crystal & symmetry & case & method & ionisation energy [eV] \\
\hline
cadmium metagermanate (CdGeO3) & C2/c & (001) slab, 7.9 Å slab & PBEsol & 6.62 \\
BeCdSe2(110) & I-42d & 8.0 Å slab & HSEsol & 6.53 \\